First-principles data

r2SCAN+U run on AlWO4(111) (space group Pmn21) (remark: perhaps lowered by a distortion) finished: surface energy = 1.5 J/m2
r2SCAN run on Fe2SnS4(100) (space group P-42m) finished: surface energy = 0.5 J/m2
r2SCAN run on La6Mg23Si(311) (space group Fm-3m) finished: surface energy = 0.9 J/m2
r2SCAN run on RuS(10-10) (space group P63/mmc) (remark: perhaps lowered by a distortion) finished: surface energy = 0.5 J/m2